First-principles data

A Nb(Fe) center in hcp Fe (site fraction 1/36) was studied in PBEsol (remark: doubtful: it relaxed to a cell whose proportions differ from the given one's by over 8%), where its substitution energy equals 0.77 eV.

An As(Si) center (next to 4 Hf, 2 Si and 3 Zr) in HfZrSi2 (Amm2) (site fraction 1/12) was studied in SCAN (remark: doubtful: it includes the strain energy of another functional's geometry), where its substitution energy equals 0.42 eV.

A Cr(V) center (site 2 of 2) in V4InC2As (P-6m2) (site fraction 1/16) was studied in SevenNet-0 (machine-learned potential), where its substitution energy equals 0.67 eV.

A P(Te) center (site 1 of 2) in Sn5Te6 (C2/m) (site fraction 1/18) was studied in PBEsol, where its substitution energy equals 0.85 eV.